{"formula": "N2H4 on Br-precovered Mo(110) (5.3 Br/nm²)", "case": "slab cell with a surface area of 1.12 nm²", "xc": "r2SCAN+rVV10//rev-vdW-DF2", "remark": "the same calculation in rev-vdW-DF2 missed its lab check on clean surfaces; the layer rearranges into a higher form than its reference, and a lower one may exist", "surface binding energy of the adsorbate, Eb (negative if bound) [eV]": -1.49, "shift in adsorption energy vs. the clean surface (positive if weaker) [eV]": 0.39}